formula & case & functional & remark & overall energy of reaction per atom etched [eV] \\
\hline
pristine wurtzite ZnO(10-10) & reaction Zn* + 2 HCl(g) + 2 CO(g) → Zn vacancy holding 2 H + ZnCl2(CO)2(g) at a top Zn atom (originally bonded to 3 O), 1.34 nm² cell & r²SCAN+rVV10 & not checked against measurements & -1.64 \\
HfF4(100) & reaction Hf* + 4 F* + THF(g) → Hf vacancy + HfF4(THF)(g) at a top Hf atom (originally bonded to 6 F), 1.52 nm² cell & RPBE//r²SCAN+rVV10 & not checked against measurements & 0.29 \\
a-Al$_2$O$_3$ with 7.2 F/nm² & reaction Al* + 3 F* + 2 H(Me2amd)(g) → Al vacancy + AlF(Me2amd)2(g) + 2 HF(g) (Me2amd = N,N'-dimethylacetamidinate) at a top Al atom (originally bonded to 2 O and 2 F), 1.11 nm² cell & rev-vdW-DF2//r²SCAN+rVV10 & r2SCAN+rVV10 missed its lab check on which materials etch; one patch of a glass that a learned potential made; the surface is metastable, as it has a lower form & 3.01 \\
MgF$_2$(110) facet & reaction Mg* + 2 F* + SiBr4(g) → Mg vacancy + MgFBr(g) + SiFBr3(g) at a top Mg atom (originally bonded to 5 F), 1.58 nm² cell & RPBE//r²SCAN+rVV10 & r2SCAN+rVV10 missed its lab check on which materials etch & 3.65 \\